Simulation summary

* amorphous HfOF2, reaction Hf(CH3)2* + 2 F* → Hf vacancy + HfF2(CH3)2(g) at a top Hf atom (originally bonded to 6 F), cell area 1.39 nm²: r²SCAN+rVV10 (remark: not checked against measurements; one site of one small amorphous model) etch product desorption energy 2.69 eV
* W(NtBu)2(NMe2)2 adsorbed on bare α-Al2O3(0001), associative (non-dissociative) adsorption at 0.73 nm⁻²: rev-vdW-DF2//r²SCAN+rVV10 (remark: not checked against measurements) binding energy to the surface (negative if bound) -3.45 eV
* dimer-reconstructed Si(100)-(2×1) surface with each dimer atom capped by one Br, etch step (*Si)2(*SiBr)SiBr + Br2(g) → (*Si)2SiBr2 + *SiBr2 (Br2 breaking the Si-Si dimer bond), cell area 1.18 nm²: r²SCAN+rVV10 (remark: this method missed its lab check on barriers; a lower path may exist) activation energy from the adsorbed state 0.98 eV, transition-state energy relative to the separated reactants 0.74 eV, overall barrier (largest rise from any state to a later one) 0.98 eV
* gaseous BMeI, name: iodo(methyl)boron: ωB97X-D3(BJ) charge on the B atom from Hirshfeld population analysis (HPA) 0.06 e, Hirshfeld fragment charge of the CH3 ligand -0.03 e, charge on the I atom from Hirshfeld population analysis (HPA) -0.03 e, unpaired spin population on boron from Hirshfeld analysis 0.72, Hirshfeld spin population on the methyl ligand 0.12, unpaired spin population on iodine from Hirshfeld analysis 0.16
* non-crystalline In–Ga–Zn oxide with [In]:[Ga]:[Zn] = 4:1:1, O atom (bonded to 2 In and 1 Ga; 3.70 Å from the defect) at an O vacancy holding one H (charge -1; as H on metal; the missing O was bonded to 4 In; nearest metals In at 1.8 Å, In at 2.0 Å, In at 2.6 Å, In at 2.8 Å and In at 3.4 Å): r2SCAN meta-GGA (remark: such values missed their lab check; a learned potential made the glass; it may ionize in a larger cell; metals trap two of the electrons, and in HSE06 such forms are almost never as stable as charge +1) ¹⁷O quadrupolar coupling constant C_Q 5.02 MHz, η (EFG) 0.26
* cubic InP in F-43m, no. 216, Al_In center: DD-RSH-CAM only thermodynamically stable charge state 0.00 e
* elementary step CH2NH2* + * → CH2* + NH2* on tetragonal MoSi2(112) with Si termination: harmonic transition-state theory on optB88-vdW//rev-vdW-DF2 (remark: the same calculation in rev-vdW-DF2 missed its lab check on barriers) log10 kf(200 °C) in s⁻¹ 3.2, log10 kf(300 °C) in s⁻¹ 4.9, log10 kf(400 °C) in s⁻¹ 6.1, base-10 logarithm of the per-site reverse rate constant in s⁻¹ at 300 °C and unit coverages -3.9
* an adlayer of SiH on Pt(111), 1.29 nm² cell: optB88-vdW//rev-vdW-DF2 (remark: the surface itself rearranges; at best metastable in rev-vdW-DF2; may be far too high, as forms that rebuild the surface were set aside) E_form per adsorbate (mean, 9.3 nm⁻², reference states SiH4(g), H2(g)) -1.54 eV, E_form per adsorbate (mean, 10.1 nm⁻², reference states SiH4(g), H2(g)) -1.39 eV
* sinoite (Si2ON2), Mo_i center: DD-RSH-CAM (remark: a lower state may be missing; a further charge may be stable; the carriers may be the host's own; a charge may not be stable; this method missed its lab check) lowest thermodynamically stable charge state -4 e
* YSi in Cmcm, no. 63, V_Y–V_Si complex: RPBE + transition-state theory with r²SCAN vibrations (remark: the same calculation in r2SCAN missed its lab check on diffusion in compounds; a lower path may exist) lg D of the migrating defect in the [001] direction (c axis), D in cm² s⁻¹, 300 °C -13.8
* rearranged configuration of F-bearing a-SiO2 after F-for-O substitution (0.7 O nm⁻², 2 F per O), reaction O(surface) + F2(g) → 2 F(surface) + 1/2 O2(g), cell area 1.45 nm²: RPBE//r²SCAN+rVV10 (remark: not checked against measurements; one patch of a glass that a learned potential made) mean energy change of the reaction on going from zero to this coverage -4.28 eV
* monoclinic HfO2 in P21/c, no. 14, W_Hf center, charge +1, spin 1/2, about C1 symmetry, nucleus: Hf with 7 O at 2.04 to 2.28 Å, 3.41 Å from the atom with the most spin: HSE06 hybrid DFT atomic spin population (Voronoi partitioning) 0.006 electrons, d-projected spin magnetization within the atom's PAW sphere 0.005 electrons
* SbBr3 on clean Cu(111), associative (non-dissociative) adsorption at 1.14 nm⁻²: rev-vdW-DF2 (remark: at best metastable, as a reacted form is lower in r2SCAN+rVV10) shortest adsorbate–surface Br–Cu distance 2.57 angstrom
* gas-phase dissociation Te(OMe)⁻ → Te + OCH3⁻: ωB97M-V//ωB97X-D3(BJ) (remark: not checked against measurements) fragmentation energy at 0 K 2.47 eV
* gaseous GeMeEt, name: ethyl(methyl)germanium: ωB97M-V//ωB97X-D3(BJ) Ge 4p character of the excess-electron orbital in the relaxed anion 94 %, H 1s character of the excess-electron orbital in the relaxed anion 5 %, r.m.s. radius of the attached electron's orbital in the geometry-optimised anion 2.1 angstrom
* Ru(0001) with one fcc-bound H atom per top-layer Ru atom, Hf atom (in C11H24HfN3, which has no bond to the surface; bonded to 3 N and 5 C) of reacted HfCp(NMe2)3 (turned into C11H24HfN3 (with H from the slab, with no bond to the surface)), surface concentration Γ = 0.99 nm⁻²: r²SCAN ΔSCF on r²SCAN+rVV10 geometries (remark: not checked against measurements; other products may be lower; the hole is probably overscreened in this small cell; a charge-transfer final state, so the main line may lie higher; less sure for a transition metal in a compound) core-level Hf 4f7/2 binding-energy shift (relative to Hf bonded to 3 N and 5 C in gaseous HfCp(NMe2)3, after adding the adsorbate-free surface's work function) 1.13 eV, final-state (screening) part of the Hf 4f7/2 shift (relative to Hf bonded to 3 N and 5 C in gaseous HfCp(NMe2)3, after adding the adsorbate-free surface's work function) -1.79 eV